Calculated properties

HSE06 hybrid DFT gives TaWCN(112̄0) surface (P6̄m2, no. 187) (5.8 Å film) a theoretical band gap of 0.0 eV.

DFT (PBEsol) gives GdCo₉Si₂ (I4₁/amd, no. 141) a formation energy of -0.3 eV per atom.

PET-OMat-S (machine-learned potential) predicts that neutral antisite W on the Ta sublattice (site 1 of 3) in Ta₅W₃ (P4/mmm, no. 123) (32-atom cell, Ta-rich) has a formation energy of 0.3 eV.

r2SCAN+rVV10 gives substitutional S on the Si site in InSiTe₃ (P3̄1m, no. 162) (1 in 6) a theoretical widest gap near the Fermi level of 0.260 eV and a theoretical gap between filled and empty levels of 0.260 eV.

r2SCAN meta-GGA gives BaAu₃Ge(100) surface (I4mm, no. 107) (7.1 Å film) a density of states within about 0.2 eV of the Fermi level of 0.420 states/eV per atom.

MS-B86bl gives a neutral Fe-on-Al antisite in Fe2AlGe (P4/mmm) (32-atom cell, from the pure elements) (remark: doubtful: it includes the strain energy of another functional's geometry) a formation energy of 0.5 eV.

DFT-LDA predicts that a neutral Hf vacancy (site 3 of 4) in Hf₄Zr₂C₃N₃ (Pmm2, no. 25) (24-atom cell) has a density of states within about 0.4 eV of the Fermi level of 0.196 states/eV per atom.

r2SCAN meta-GGA gives InZnVF₆(112̄0) surface (P312, no. 149) (8.0 Å film) a surface energy of 0.3 J/m².

HSE06 hybrid DFT gives a neutral La vacancy in La2Pt3InSi4 (P-4m2) (30-atom cell, from the pure elements) (remark: doubtful: it includes the strain energy of another functional's geometry) a formation energy of 5.1 eV.

PBEsol+D3(BJ) gives HgZn₂Te₃(010) surface (Cc, no. 9) (6.6 Å film) an electron affinity of 3.6 eV.

r2SCAN+SOC gives TaNb₂Mo₃(101) surface (P4/mmm, no. 123) (12.1 Å film) a work function of 3.7 eV.

r2SCAN meta-GGA gives a neutral Be vacancy in BeZnTe₂ (P4̄m2, no. 115) (32-atom cell) a mean outward shift of the defect site's first shell of neighbours of -0.002 Å and a largest shift of a host atom of 0.070 Å.